Computed values

rSCAN predicts that orthorhombic SrCaTiSnO6 (space group #47) (remark: doubtful: it includes the strain energy of another functional's geometry) has an energy of mixing ΔE_mix (reference states: Sr2TiSnO6 and Ca2TiSnO6, both in space group P4/mmm) of 1.159 meV/atom.